Calculated properties

When the etch step (*Ge)(*GeF)2GeF + H2O(g) → (*Ge)(*GeF)2Ge(OH) + HF(g) (H2O replacing F) on Ge(110), with one F on each top Ge atom (1.36 nm² cell) is calculated with transition-state theory on rev-vdW-DF2//r2SCAN+rVV10 (remark: r2SCAN+rVV10 missed its lab check on barriers; the products lie above the transition state; this method's largest rise lies between other states), the log10 of the elementary-step rate per free surface site in s⁻¹ from the gas at p = 1 Torr and T = 25 °C is 4.4, the log10 of the elementary-step rate per free surface site in s⁻¹ from the gas at p = 1 Torr and T = 250 °C is 3.0, the log10 of the elementary-step rate per free surface site in s⁻¹ from the gas at p = 1 Torr and T = 600 °C is 2.3, the log10 of the forward rate constant (s⁻¹) at 25 °C, starting from the adsorbed reactant is 7.2, the log10 of the forward rate constant (s⁻¹) at 250 °C, starting from the adsorbed reactant is 9.1 and the log10 of the forward rate constant (s⁻¹) at 600 °C, starting from the adsorbed reactant is 10.1.
When the reaction O-W(NtBu)2(NMe2)* + H2O2 → O-W(NtBu)2(OOH)* + HNMe2 (co-reactant's ligand exchange; following O-H* + W(NtBu)2(NMe2)2 → O-W(NtBu)2(NMe2)* + HNMe2; the grafted W is bonded to one O of the surface) on (101) surface of α-cristobalite SiO2 with 4.9 Q³ silanols per nm² (1.63 nm² cell) is calculated with transition-state theory on RPBE//r2SCAN+rVV10 (remark: r2SCAN+rVV10 missed its lab check on barriers), the common logarithm of the reaction rate in s⁻¹ per open site under 1 Torr of reactant gas at 100 °C is -9.5, the common logarithm of the reaction rate in s⁻¹ per open site under 1 Torr of reactant gas at 200 °C is -7.5, the common logarithm of the reaction rate in s⁻¹ per open site under 1 Torr of reactant gas at 300 °C is -6.2, the common logarithm of the reaction rate in s⁻¹ per open site under 1 Torr of reactant gas at 400 °C is -5.3, the log_10 k(100 °C) for barrier crossing by the adsorbed reactant (k in s⁻¹) is 0.5 and the log_10 k(200 °C) for barrier crossing by the adsorbed reactant (k in s⁻¹) is 2.8.
When the etch step F2(g) → F (on the site's neighbour Si) + F (on the site's own Si), with the surface's Si-Si parted (the first reaction of F2 near the Si-Si back bond of (*Si)(*SiF)2SiF) on Si(110), with one F on each top Si atom (1.25 nm² cell) is calculated with transition-state theory on RPBE//r2SCAN+rVV10 (remark: r2SCAN+rVV10 missed its lab check on barriers; another bond may react more easily), the log10 of the elementary-step rate per free surface site in s⁻¹ from the gas at p = 1 Torr and T = 25 °C is -2.2, the log10 of the elementary-step rate per free surface site in s⁻¹ from the gas at p = 1 Torr and T = 250 °C is 0.3 and the log10 of the elementary-step rate per free surface site in s⁻¹ from the gas at p = 1 Torr and T = 600 °C is 1.8.
We ran transition-state theory on RPBE//r2SCAN+rVV10 on the etch step (*N)SiF3 + CH3F(g) → *N(CH3) + SiF4(g) (CH3F breaking the last Si-N back bond; once the site has reacted with 2 HF) on a-Si3N4 slab carrying 4.3 F and 4.3 NH per nm² of surface (at the Si that starts bonded to F at 1.57, F at 1.58, F at 1.58 and N at 1.67 Å, whose 1.67 Å bond breaks, 1.16 nm² cell) (remark: r2SCAN+rVV10 missed its lab check on barriers; its edge-sharing tetrahedra may be unusually reactive; one patch of a glass that a learned potential made; one site of one small amorphous model; the surface is metastable, as it has a lower form) and found that its log10 of the elementary-step rate per free surface site in s⁻¹ from the gas at p = 1 Torr and T = 25 °C is -49.1, its log10 of the elementary-step rate per free surface site in s⁻¹ from the gas at p = 1 Torr and T = 250 °C is -27.5 and its log10 of the elementary-step rate per free surface site in s⁻¹ from the gas at p = 1 Torr and T = 600 °C is -15.7.
When the ligand transfer F* + SiCl4 → Cl* + SiFCl3, which hands Cl to a top Al atom (originally bonded to 3 O and 3 F; already with 2 Cl in place of as many F) on fluorinated α-Al2O3(0001), with 15.3 F per nm² (1.37 nm² cell) is calculated with transition-state theory on ωB97M-V//r2SCAN+rVV10 (remark: r2SCAN+rVV10 missed its lab check on barriers; a higher saddle may lie on the way; a lower path may exist; a surface atom is also pulled from its site), the log10 of the gas-surface reaction rate per open site in s⁻¹ at 1 Torr and 150 °C, gas phase as the initial state is -26.1, the log10 of the gas-surface reaction rate per open site in s⁻¹ at 1 Torr and 250 °C, gas phase as the initial state is -20.5, the log10 of the gas-surface reaction rate per open site in s⁻¹ at 1 Torr and 350 °C, gas phase as the initial state is -16.7, the base-10 logarithm of the forward rate constant in s⁻¹ at 150 °C, with the adsorbed state as the initial state is -19.1, the base-10 logarithm of the forward rate constant in s⁻¹ at 250 °C, with the adsorbed state as the initial state is -12.9 and the base-10 logarithm of the forward rate constant in s⁻¹ at 350 °C, with the adsorbed state as the initial state is -8.6.
We ran transition-state theory on r2SCAN+rVV10 on the reaction Al(CH3)3(g) → Al(CH3)2* + CH3* (dissociative adsorption; Al(CH3)2 goes to the As atom and CH3 to the Ga atom) at two bonded surface atoms (bare Ga and bare As) on clean GaAs(111)A-2×2 (1.66 nm² cell) (remark: this method missed its lab check on barriers) and found that its common logarithm of the barrier-crossing frequency per free site, in s⁻¹, from the gas at 1 Torr and 400 °C is 4.1, its common logarithm of the barrier-crossing frequency per free site, in s⁻¹, from the gas at 1 Torr and 550 °C is 3.2, its common logarithm of the barrier-crossing frequency per free site, in s⁻¹, from the gas at 1 Torr and 700 °C is 2.6, its base-10 logarithm of the rate constant (s⁻¹) at 400 °C, with the adsorbed state as the initial state is 11.5, its base-10 logarithm of the rate constant (s⁻¹) at 550 °C, with the adsorbed state as the initial state is 11.7 and its base-10 logarithm of the rate constant (s⁻¹) at 700 °C, with the adsorbed state as the initial state is 11.9.